V_N at a (11-20) 180° domain wall in wurtzite GaN, armchair IDB with a defect of charge +1 per 114 Å² of wall, coherent flat-wall migration / PBEsol on r2SCAN+rVV10 geometries (remark: not checked against measurements) / barrier to domain-wall motion in the defect-free reference, same wall area: 2.176 eV